Computed values

Compound	Space group	Case	Functional	Remark	Result
amorphous multicomponent oxide with In, Ga and Zn cations in a mole ratio of 2:1:3	-	O atom (bonded to 2 In and 1 Ga; 3.17 Å from the defect) at interstitial H (charge -1; as H on metal; nearest metals In at 1.9 Å, In at 2.0 Å, In at 3.0 Å, Zn at 3.5 Å and Zn at 3.6 Å)	HSE06 on r²SCAN geometries	such values missed their lab check; a learned potential made the glass; usually not the lowest form at this charge; includes a lasting rearrangement of the glass	C_Q (e²qQ/h) of ¹⁷O 4.83 MHz
gaseous Mo(OAc)3	-	name: tris(acetato)molybdenum	binary-encounter-Bethe (BEB) theory on G0W0 levels//ωB97X-D3(BJ)	not checked against measurements	total cross section for ionization by electron impact at 70 eV 28.6 Å²; total cross section for ionization by electron impact at 100 eV 28.8 Å²; total cross section for ionization by electron impact at 200 eV 24.0 Å²; total cross section for ionization by electron impact at 500 eV 14.7 Å²; total cross section for ionization by electron impact at 1000 eV 9.07 Å²
HfI4 + GeH3 → HfI3 + GeH3I (abstraction, gas phase)	-	-	ωB97X-D3(BJ)	-	transition-state entropy at 298 K and 1 bar (relative to the separated reactants, doublet path) -151.0 J/(mol K); zero-point contribution to the transition-state enthalpy (relative to the separated reactants, doublet path) 10.4 kJ/mol
monoclinic HfO2	-	pair made of hafnium-site scandium and hafnium-site tungsten, charge 0, spin 1/2, about C1 symmetry, nucleus: O with 1 W at 1.92 Å and 2 Hf at 2.15 to 2.18 Å, 1.92 Å from the atom with the most spin	DFT-HSE06	-	a_iso(¹⁷O) 3.53 MHz; A_dip(¹⁷O) (A∥ = A_iso + 2A_dip) -5.76 MHz; net spin within the atom's Voronoi cell 0.030 electrons; integrated p spin density inside the atomic PAW sphere 0.002 electrons
aqueous reaction HOOCCOOH + Ge(OH)3(OGe(OH)3) → Ge(OH)3(OC(O)(C(O)(OH))) + Ge(OH)4	-	undissociated molecules at 1 mol/L in pure water, no explicit solvent	DLPNO-CCSD(T)/CBS//B3LYP-D4 plus ωB97M-V/SMD solvation	checked against only a few measurements	reaction Gibbs energy ΔrG at 25 °C 10.3 kJ/mol
amorphous multicomponent oxide with In, Ga and Zn cations in a mole ratio of 1:1:4	-	O atom (bonded to 4 Zn at 1.88 to 2.02 Å), defect-free, quenched sample 6	HSE06 on r²SCAN geometries	such values missed their lab check; a learned potential made the glass	C_Q (e²qQ/h) of ¹⁷O 2.66 MHz
otherwise Cl-terminated Ge(001)-2×1	-	band of the symmetric Si-H stretch of SiH3 bonded to Ge (one mode per cell) at the reacting site after the step SiH4(g) → SiH3* + H* (at the two atoms of one dimer (bare Ge and bare Ge)), 2.6 nm² cell	DFT-PBEsol	not checked against measurements; the product may have lower forms; rough, from few k-points	infrared band strength per cell, summed over the two in-plane axes 2.8 km/mol
PbZrO3	Pbam, #55	zirconium-site boron	DFT-HSE06	-	shortest B–O separation, defect charge +1 1.39 Å; magnitude of the B displacement from its lattice site for defect charge +1 1.19 Å; shortest B–O separation, defect charge -1 1.39 Å; magnitude of the B displacement from its lattice site for defect charge -1 1.16 Å; shortest B–O separation, defect charge -5 1.36 Å; magnitude of the B displacement from its lattice site for defect charge -5 1.35 Å
non-crystalline Ga-Zn oxide of metal composition Ga:Zn = 5:1	-	Ga atom (neighbours O at 1.88, 1.90, 1.94 and 1.97 Å; H at 1.74 Å; nearest metal Ga at 2.93 Å; 1.74 Å from the defect) at an O vacancy holding two H (charge 0; as two H on metals; the missing O was bonded to 3 Ga; nearest metals Ga at 1.7 Å, Ga at 1.9 Å, Ga at 2.1 Å, Zn at 2.9 Å and Ga at 3.0 Å)	LAK on r²SCAN geometries	such values missed their lab check; a learned potential made the glass	⁷¹Ga quadrupole coupling constant (C_Q) 22.1 MHz; electric field gradient asymmetry parameter 0.39
GaN	-	pair made of nitrogen-site phosphorus and nitrogen-site phosphorus, charge +2, Cs symmetry, local vibrational mode: the 2nd highest of 4, in a phonon gap	DFT-r2SCAN	-	E_kin(atom)/E_kin(mode) for one P at 2.33 Å from the defect P 0.41; fraction of the mode's kinetic energy localized on the defect's P atom 0.38; kinetic energy distribution (KED) fraction for one gallium atom in the vicinity of the defect 0.07; fractional contribution to the mode kinetic energy from a Ga neighbour 2.25 Å away from the P of the defect 0.06; fractional contribution to the mode kinetic energy from a Ga neighbour 2.26 Å away from the P of the defect 0.03; tilt of the defect P atom's oscillation direction away from the c-axis 42 deg
dissociation of adsorbed SiH4 into adsorbed SiH3 and adsorbed H on the Si-terminated (011) surface of IrSi (b < a < c setting) precovered with 5.7 F per nm²	-	1.57 nm² cell	harmonic transition-state theory on RPBE//rev-vdW-DF2	the surface itself rearranges; an adsorbed state may be short-lived; the layer rearranges into a lower form than its reference; the layer has a lower arrangement that the search missed; the saddle has no imaginary mode on a rigid slab; may be too fast, as any rise to the separated fragments isn't counted	log10 of the reverse rate coefficient in s⁻¹ per surface site at 300 °C, for unit coverages of the reacting species 4.9
near-interfacial V_Si center in a Si2N2O-on-Si(001) stack	-	2.1 Å into the Si from interface 2, at a site bonded to 4 Si	DFT-r2SCAN	one site in one model; one charge is only metastable; the same calculation in HSE06 missed its lab check	energy of the +2/+1 charge transition level above the valence-band maximum of silicon -0.35 eV; energy of the +1/0 charge transition level above the valence-band maximum of silicon -0.06 eV; energy of the 0/-1 charge transition level above the valence-band maximum of silicon 0.87 eV